DFT results

Nb4Ta4CN3 (P3m1, no. 156), neutral vacancy on the N sublattice (site 1 of 3), supercell size: 48 atoms, reference: pure elements | HSE06 (remark: doubtful: it includes the strain energy of another functional's geometry) | E_form: 3.0 eV
Ni3Ba2NaO6 (Fmmm, no. 69) | HISS | calculated E_LUMO − E_HOMO: 2.770 eV | maximum site-projected spin moment: 0.906 Bohr magnetons
AuFe2Hf5 (I4/mcm, no. 140), Zr-for-Hf substitution (14-fold site), 1/20 substitution | r2SCAN | lattice constant a: 7.199 Å | c: 11.32 Å | average bond length at the dopant site (14 nearest neighbors): 3.012 Å | change in average atomic volume: 0.182 %
perovskite gadolinium nickelate (Pnma, no. 62), (100)-oriented surface, film thickness 5.5 Å | HISS (remark: doubtful: this k-mesh is coarse for a metal) | electron affinity: 5.3 eV